DFT results

With DFT (r2SCAN), we obtain for interstitial nitrogen in tantalum (Im-3m, no. 229) (most stable site, N next to 6 Ta) a d_min(N-Ta) of 2.03 Å and a distance from N to the nearest ideal Ta lattice site of 1.65 Å.